First-principles data

According to PET-OMat-S (machine-learned potential), ordered Hf₁.₅Zr₀.₅IrGa₃ (No. 160) has a formation energy of -0.56 eV per atom.